First-principles data

1. Ti3SiO8 [P-43m]: r2SCAN meta-GGA total magnetic moment per atom 0.00 μ_B/atom
2. orthorhombic Ba6P3O [Cmc21]: r²SCAN+rVV10 (remark: the magnetic order is undecided) total magnetic moment per atom 0.09 μ_B/atom
3. orthorhombic Ru3Rh5 intermetallic [Pmm2]: r2SCAN meta-GGA total magnetic moment per atom 0.00 μ_B/atom
4. rhombohedral indium selenide In3Se2 [R-3m]: rev-vdW-DF2 total magnetic moment per atom 0.00 μ_B/atom
5. orthorhombic strontium gadolinium oxide SrGd2O4 [Pnma]: r2SCAN meta-GGA total magnetic moment per atom 0.00 μ_B/atom
6. orthorhombic yttrium cobalt germanide Y4CoGe8 [Pmm2]: r2SCAN meta-GGA (remark: the magnetic order is undecided) total magnetic moment per atom 0.00 μ_B/atom
7. rhombohedral scandium indium sulfide Sc3InS6 [R3]: HSE06 hybrid DFT total magnetic moment per atom 0.00 μ_B/atom
8. La3As2S [Immm]: r2SCAN meta-GGA total magnetic moment per atom 0.00 μ_B/atom